At the DFT-r2SCAN level, InBiF4 (I41/amd, No. 141) shows an EFG V_zz (Bi) of 1.14 ×10²¹ V/m², an EFG asymmetry parameter η at the Bi site of 0.00, a size of the Bi NMR quadrupolar coupling C_Q of 11.6 MHz, a highest ν_NQR(Bi) of 1.94 MHz, an EFG V_zz (In) of 1.62 ×10²¹ V/m² and an EFG asymmetry parameter η at the In site of 0.00.

At the r2SCAN shifted to the HSE06 gap level, Rh2NiNa2Se6 (C2/m, No. 12) shows a refractive index at 589 nm for light polarized along b of 2.98, a refractive index at 589 nm approximately along c* of 2.65 and a refractive index at 589 nm in a direction 4° from the a axis of 3.56.